Simulation summary

revPBE run on B1 CrN finished: computed band gap = 0.00 eV
r2SCANh run on antifluorite K2Se finished: computed band gap = 3.07 eV
HSE06+D3 run on NASICON-type RbTi2(PO4)3 finished: computed band gap = 4.60 eV
B3LYP run on 1T-ZrS2 (space group #164) (remark: it relaxed far from the starting structure) finished: computed band gap = 2.59 eV [measured: band gap = 1.68 eV (C6, indirect)]